We ran r2SCAN with HSE06 band edges on F on S's site in pyrite-type CdS2 [Pa-3] (in the growth that favours it most) and found that its formation energy with the Fermi level at midgap is 0.34 eV. When Ca vacancy in Ca4MgSi2N6 [Fddd] (site 16g at 0.12 0.12 0.47, in the growth that favours it most) is calculated with r2SCAN with HSE06 band edges (remark: further charges may be stable), the formation energy with the Fermi level at midgap is 1.85 eV.